DFT results

At the r2SCAN+rVV10 level, bis(cyclopentadienyl)ruthenium adsorbed on amorphous TiO2 with 4.1 OH/nm² (supercell area of 1.46 nm²) (remark: one patch of a glass that a learned potential made) shows a nearest-neighbour distance from the molecule's Ru to surface H of 2.48 Å and a sum of the Bader net atomic charges over the adsorbed molecule of 0.09 e. At the r2SCAN+rVV10 level, one Bi atom on a free-standing 1H-MoSe2 sheet missing one complete MoSe_6 trigonal prism (at its adsorption site) shows an atoms-in-molecules (AIM) charge on Bi of -0.29 e, a m_Hirshfeld(Bi) of 0.03 μB, a M_tot of 1 μB and a shortest Bi–Mo interatomic distance of 3.02 Å. According to CCSD(T) with measured sublimation enthalpies, the reaction Rh(EtCp)(cod)(g) + 39/2 H2(g) → Rh(s) + 15 CH4(g) (cod: 1,5-cyclooctadiene) has a ΔH_rxn(298 K) of -13.24 eV. At the HSE06 on r2SCAN geometries level, an O atom (neighbours Ga at 2.06 Å (which has 4 O), In at 2.09 Å (4 O), In at 2.20 Å (6 O), In at 2.63 Å (6 O); 2.82 Å from the defect) at an O vacancy (charge +1; the missing O was bonded to 3 In and 1 Ga; nearest metals Ga at 1.7 Å, In at 1.9 Å, In at 2.4 Å, In at 3.2 Å and Ga at 3.4 Å) in amorphous ternary oxide containing indium and gallium in a mole ratio of 3 to 1 (remark: a learned potential made the glass; it may ionize in a larger cell; this form is never the stable one in HSE06) shows an atomic s spin population ρs in the PAW sphere of 0.015 electrons and an on-site p spin magnetisation within the PAW radius of 0.062 electrons.